Simulation summary

r2SCAN meta-GGA predicts that interstitial hydrogen near the interface between SiO2 and Si(001) (0.6 Å deep in the amorphous SiO2 measured from interface #1, number of Si bonds 2 for charge +1 e and 1 for charge -1 e) (remark: one site in one model; shallow levels aren't counted; its rebonding leaves an atom further out short of a bond; its depth differs with its charge) has an energetically favored charge state with E_F at the VBM of silicon of 1 e and a stable charge state at the Si CBM of -1 e.